{"compound": "low-density amorphous InGaZnO4 (4.75 g/cm³)", "system": "O atom (bonded to 3 In and 1 Zn at 1.94 to 2.28 Å), undefected host, quenched structure no. 1", "method": "r2SCAN meta-GGA", "remark": "such values missed their lab check; a learned potential made the glass", "quadrupole coupling C_Q of ¹⁷O [MHz]": 3.27, "field-gradient asymmetry η": 0.76}